Simulation summary

Calculations on niobium on the tantalum site (14-fold site) in rhombohedral Ta6MnAl6 (R-3m) (on 1 of 24 sublattice sites) with GGA-PBEsol (remark: not the ground state) yield an electronic density of states near the Fermi level (within about 0.4 eV) of 0.673 states/eV per atom, a spin polarization near EF of -7.79 %, a total magnetic moment per cell of 8.417 μ_B and a maximum local spin moment of 1.860 μ_B.